Computed values

1. Li4Mg3Cd (R-3m), Cu substituting for Mg (8-fold site), 1 in 12: DFT (LDA) substitution energy 0.51 eV
2. ordered K<sub>0.5</sub>Na<sub>0.5</sub>H(110) slab (P4/mmm, #123), film thickness 10.3 Å: optB88-vdW calculated band gap 3.00 eV
3. C<sub>2</sub>TaY(11-20) slab (R-3m, #166), film thickness 6.5 Å: DFT-PBE density of states within about 0.2 eV of the Fermi level 0.201 states/eV per atom
4. H<sub>2</sub>KNaSe<sub>2</sub> (Pm, #6): mBJ electron effective mass 0.54 electron masses
5. Cs3RbF4 (Pm-3m): AM05 (remark: doubtful: it includes the strain energy of another functional's geometry) energy of mixing from RbF and CsF in the Fm-3m structure 8.679 meV/atom
6. tetragonal zirconium dioxide(100) slab, film thickness 5.4 Å: DFT-PBE (remark: doubtful: it includes the strain energy of another functional's geometry) surface energy 1.61 J/m²; vs expt.: ZrO2 (tetragonal, P42/nmc): mean surface energy = 0.9 J/m² (powder, nanostructure, surface enthalpy, nanocrystalline, area from XRD crystallite size, oxide melt solution calorimetry)
7. ordered Ta<sub>0.5</sub>Nb<sub>0.5</sub>As (Imm2, #44): DFT-PBEsol calculated band gap 0.00 eV
8. CoPd (P4/mmm): MEAM (force field) volume 12.9 Å³ per atom